{"compound": "unsupported 8-cation-layer (011) slab cleaved from ferroelectric o-ZrO2 (Pca21)", "system": "polar axis c, with 3 H2O taken up on each face and 1 × (H⁺ taken off on the positive face and H⁺ added on the negative face) per 38 Å² cell", "method": "LDA on r2SCAN+rVV10 geometries", "remark": "not checked against measurements; the bare film is only metastable", "change in total energy per cell when the adsorbate-free film takes up H2O (negative if stabilizing) [eV]": -10.866}
{"compound": "unsupported 6-cation-layer HfO2 (010) slab cleaved from the antipolar Pbca phase", "system": "indexed on a 10.0 × 5.2 × 5.0 Å cell, with 2 × (O replaced by NH) on each face per 50 Å² cell", "method": "r2SCAN+rVV10", "remark": "not checked against measurements; the bare film is only metastable", "E_sub per O replaced by NH (referenced to the clean slab, NH3 consumed, H2O formed, negative if favored) [eV]": 0.865}
{"compound": "unsupported 8-cation-layer (101) slab cleaved from ferroelectric o-Hf0.5Zr0.5O2 (Pca21)", "system": "polar axis c, Hf and Zr in alternate planes, with 1 HF taken up on each face per 37 Å² cell", "method": "r2SCAN+rVV10", "remark": "not checked against measurements; includes the effect of the field from its faces' net charge; the bare film is only metastable; it may have no barrier to the lower form; only metastable", "binding energy per adsorbed HF relative to the pristine film (negative for favorable binding) [eV]": -2.989}
{"compound": "unsupported w-AlN(0001) film (P6_3mc, 6 cation layers)", "system": "2×2 cell, with 3 × (Cl⁻ added on the positive face and H⁺ added on the negative face) per 33 Å² cell", "method": "r2SCAN+rVV10", "remark": "not checked against measurements; the bare film is only metastable", "energy of reaction of the pristine film with HCl, per charge pair formed on its faces (negative if exothermic) [eV]": -5.356}